First-principles data

DFT-PBEsol predicts that BeNaSb [P6_3/mmc, No. 194] (-2.4% biaxial strain parallel to (0001), zero out-of-plane strain) has a calculated E_gap of 0.68 eV. hybrid DFT (HSE06) predicts that SrHfSe3 [Pm-3m] has a calculated E_gap of 0.75 eV. HSE06@PBE gives GeSi2O6 [C2] (-4.5% biaxial strain in the (001) plane) a calculated E_gap of 6.76 eV. HSE06@PBE gives ordered Sn0.125Si0.875C [P3m1, No. 156] (ε = -3% along [0001], all other strain components zero) a calculated E_gap of 1.89 eV. DFT-PBEsol predicts that PbPd2Y2 [P4/mbm, No. 127] (same cell size and shape as Lu2Pd2Pb) has a calculated E_gap of 0.00 eV. PBE+D3(BJ) gives Mg3O8Sn5 [P4mm, No. 99] a calculated E_gap of 1.03 eV. DFT (r2SCAN) gives AsMnNi [P-62m, No. 189] (6 GPa) a calculated E_gap of 0.00 eV. DFT-PBE gives Cl6Rb2ScTl [Fm-3m, No. 225] a calculated E_gap of 3.22 eV. GW (G0W0 from PBE) gives cubic perovskite BaO3Sn (Amm2 symmetry before relaxation) a calculated E_gap of 2.06 eV. In experiments on it, the band gap is 3.1 eV (perovskite). RPBE predicts that GeMn3 [Pm-3m, No. 221] has a calculated E_gap of 0.00 eV. In experiments on GeMn3 (phase not stated), the band gap is 0 eV (a metal, no gap). PBEsol0 gives In2N4ScY [R-3m, No. 166] (uniaxially strained by -4.5% along [11-20]) a calculated E_gap of 3.22 eV. DFT-PBEsol predicts that MnCoNi2 [Pmmm] (+1% biaxial strain in the (010) plane) has a calculated E_gap of 0.00 eV.